Calculated properties

Calculations on the etch step (*NH)2(*O)SiF + HF(g) + H2O(g) → (*NH)2SiF2 + *OH + H2O(g) (HF breaking the Si-O back bond, with H2O as the proton's relay; NH in place of two of the site's O neighbours) on α-cristobalite SiO2(101) with 4.9 single silanols per nm² (1.63 nm² cell) with HSE06-D3(BJ)//r2SCAN+rVV10 with a CCSD(T) cluster correction (remark: r2SCAN+rVV10 missed its lab check on barriers; a lower path may exist) yield an activation barrier (from the adsorbed state) of 1.99 eV, a transition-state energy (relative to the separated reactants) of 0.89 eV and a reverse barrier (from the adsorbed products) of 1.56 eV.
Calculations on the reaction SiHCl3(g) + H* → SiHCl2* + HCl(g) (exchange with a surface group; the two bonds swap partners) at a surface Ge atom on (2×1) phase of H-covered Ge(001) (lateral cell area of 2.56 nm²) with HSE06-D3(BJ)//r2SCAN+rVV10 (remark: not checked against measurements) yield an activation barrier (from the adsorbed state) of 1.73 eV, a transition-state energy (relative to the separated reactants) of 1.26 eV, a reverse barrier (from the adsorbed products) of 1.31 eV and an overall barrier (largest rise from any state to a later one, desorption included) of 1.73 eV.